formula  theory  energy relative to the starting structure [eV]
Si: silicon with 1 Na added and 3 Si removed, in charge state −1, structure dd873f  Ours   (PBEsol)  -2.34